Cl-terminated Ge(111), reaction GeH2(g) + Cl* → GeH2Cl* (insertion in a surface bond) at a surface Ge atom, surface cell area 1.25 nm² | r²SCAN+rVV10 (remark: not checked against measurements; other bonds change too; the saddle may be that of another motion) | activation barrier (from the adsorbed state): 0.36 eV | transition-state energy (relative to the separated reactants): -0.59 eV | reverse barrier: 1.77 eV